Simulation summary

According to r²SCAN, an O atom (bonded to 1 In, 1 Ga and 1 Zn; to 2 In, 1 Ga and 1 Zn without the defect; 3.82 Å from the defect) at an O vacancy holding two H (charge 0; as two H on metals; the missing O was bonded to 1 In, 1 Ga and 1 Zn; nearest metals Ga at 1.8 Å, Zn at 2.2 Å, In at 2.3 Å, Zn at 2.8 Å and Ga at 3.6 Å) in InGaZnO4 in the amorphous state (remark: not checked against measurements; a learned potential made the glass; includes a lasting rearrangement of the glass; with the core hole its sign may differ) has an O 1s XPS binding energy shift (initial-state approximation) referenced to the mean of all O sites in the defect-free film of -0.36 eV and an O 1s binding energy shift without final-state effects, relative to the same atom in the absence of the defect of -0.27 eV.